Calculated properties

LAK with a full core hole on r²SCAN geometries run on amorphous In2O3, O atom (neighbours In at 2.06 Å (which has 5 O), In at 2.12 Å (6 O), In at 2.15 Å (6 O); 3.86 Å from the defect) at an O vacancy (charge +2; the missing O was bonded to 4 In; nearest metals In at 2.1 Å, In at 2.1 Å, In at 2.6 Å, In at 3.0 Å and In at 3.5 Å), broadened by 1 eV, energy scale aligned to the experimental peak of ZnO (remark: not checked against measurements; a learned potential made the glass) finished: peak cross-section of the O K-edge absorption (1st of 3 peaks) = 0.96 Mb, peak cross-section of the O K-edge absorption (2nd of 3 peaks) = 0.69 Mb, peak cross-section of the O K-edge absorption (3rd of 3 peaks) = 0.74 Mb
BEEF-vdW on rev-vdW-DF2 geometries run on unpassivated (10-10) face of wurtzite ZnO, ordered monolayer of the alcohol C10H5F17O (R-OH → RO* + H*, R = 1H,1H,2H,2H-perfluorodecyl, H* on a surface anion) (remark: this kind of calculation missed its lab check; at one density or more, protons moved, so the layer isn't quite the equation's product) finished: packing density with the lowest energy per molecule (out of 1.99, 2.39 and 2.98) = 1.99 molecules/nm²
HSE06 run on silicon vacancy close to the Si(001)/Si2N2O interface, interface 1, 2.3 Å deep in Si, site with Si coordination number 4, μe at the VBM of Si, Si as the atomic reservoir (remark: one site in one model; includes a wider rearrangement of the stack; not checked against measurements) finished: formation energy (charge 0) = 2.97 eV
r²SCAN run on amorphous In-Ga-Zn oxide (In:Ga:Zn = 1:2:1), O atom (bonded to 2 Ga and 1 Zn; to 2 Ga and 2 Zn without the defect; 2.82 Å from the defect) at an O vacancy holding one H (charge -1; as H on metal; the missing O was bonded to 1 In, 1 Ga and 1 Zn; nearest metals Ga at 1.6 Å, Zn at 1.7 Å, In at 2.5 Å, Zn at 3.2 Å and Ga at 3.2 Å) (remark: such values missed their lab check; a learned potential made the glass; metals trap two of the electrons, and in HSE06 such forms are almost never as stable as charge +1) finished: quadrupole coupling C_Q of ¹⁷O = 4.56 MHz, field-gradient asymmetry η = 0.61
r²SCAN+rVV10 run on acetylacetone (enol) adsorbed on bare 4H-SiC(11-20), 0.93 intact molecules per nm² (remark: at best metastable, as a reacted form is lower in r2SCAN+rVV10) finished: shortest bond from adsorbate C to surface Si = 1.92 Å, shortest bond from adsorbate O to surface Si = 1.67 Å, shortest bond from adsorbate C to surface C = 1.61 Å, largest change in C-C bond length on adsorption = 0.190 Å, largest change in C-O bond length on adsorption = 0.159 Å, largest change in O-H bond length on adsorption = -0.053 Å
r²SCAN+rVV10 run on monoclinic (P21/c) HfO2 with Ho on 6.25% of the cation sites and compensating vacancies on 1.56% of the O sites, stress-free, one quasi-random Hf30Ho2O63 cell finished: mean static permittivity (at fixed strain) = 17.0, lowest principal static permittivity (at fixed strain) = 14.3, middle principal static permittivity (at fixed strain) = 17.5, highest principal static permittivity (at fixed strain) = 19.1
harmonic transition-state theory on RPBE//rev-vdW-DF2 run on dissociation of adsorbed Ni(CH2CHCH2)2 into adsorbed Ni(CH2CHCH2) and CH2CHCH2 on the Al/Ni-terminated NiAl(110) surface bearing 5.3 C2H5 per nm², simulation cell of 0.94 nm² in the surface plane (remark: the layer has a lower arrangement that the search missed; the layer rearranges into a higher form than its reference, and a lower one may exist; may be too fast, as any rise to the separated fragments isn't counted) finished: log10 of the reaction probability per collision from the gas (300 °C, if the layer doesn't block it) = -36.5
r²SCAN ΔSCF on HSE06 geometries run on m-HfO2(001)/a-SiO2 heterostructure, Si atom (bonded to 4 O at 1.58 to 1.79 Å; 2.3 Å from the defect's centre; 6.2 Å into the amorphous SiO2 from the other interface) at an O vacancy (charge +2; 6.2 Å into the amorphous SiO2 from the interface) in a stack (remark: atoms' shifts narrowly missed their lab check; one small model of the interface; includes a wider rearrangement of the stack; not converged with the cell's size; the frozen core made Si's shifts 12% too large in test molecules) finished: core-level Si 2p binding-energy shift (relative to the mean line inside the amorphous SiO2 without the defect) = 1.43 eV
TASK run on O-site C with added H close to the a-Al2O3/a-InGaZn4O7 interface, d_int = 6.6 Å (in a-InGaZn4O7, from interface #1) (remark: one site in one model; the passivant doesn't stay bonded at the defect; includes a wider rearrangement of the stack; an unsure charge correction; its depth differs with its charge; the same calculation in HSE06 missed its lab check) finished: transition level above valence band of amorphous InGaZn4O7 (+7/+5) = 1.06 eV
GGA-PBEsol run on Q³ α-cristobalite SiO2(101) surface (4.9 SiOH nm⁻²), band of the bend of CH bonded to two C and Ru (mixed with the C-C stretch of CH bonded to two C and Ru; the 3rd highest in wavenumber of 6 such; 2 modes per cell) at the reacting site after the step O-H* + RuCpEt(CO)2 → O-Ru(C5H5)(CO)2* + C2H6, lateral cell size 1.6 nm² (remark: such values missed their lab check in r2SCAN+rVV10; the product may have lower forms) finished: harmonic wavenumber (intensity-weighted mean) = 1044 cm-1
RPBE//r²SCAN+rVV10 run on TiN(111) terminated by a full NH layer at the next N lattice sites, reaction N-H* + Ta(NMe2)5 → N-Ta(NMe2)4* + HNMe2 (first ligand exchange), 0.93 nm² slab cell (remark: not checked against measurements) finished: adsorption energy before reaction (negative if bound) = 0.57 eV, reaction energy (from the separated reactants to the separated products) = 2.28 eV, reaction energy (from the separated reactants to the separated products, at the best site found) = 1.66 eV, reaction energy (from the separated reactants to the adsorbed products, before desorption) = 4.45 eV
r²SCAN+rVV10 run on clean monoclinic HfO2(001) surface, surface Hf atom (bonded to 6 O; 0.8 Å below the adsorbate-free surface's top heavy atom) beside intact adsorbed CHF3, at a coverage of 0.95/nm² (remark: the surface is metastable, as it has a lower form; a bond of the surface opens) finished: shortest bond length Hf-O = 2.04 Å, longest bond length Hf-O = 2.27 Å